formula  symmetry  case  method  quadrupole coupling eQVzz/h of ²⁷Al [MHz]  net spin on the atom (in its Voronoi cell) [electrons]
wurtzite AlN  P63mc  S on N's site next to Zr on Al's site, charge 0, spin 1, about C3v symmetry, nucleus: Al with 4 N at 1.87 to 1.96 Å, 2.76 Å from the atom with the most spin, mean of 3 alike  PBEsol on HSE06 geometries  -4.00  0.053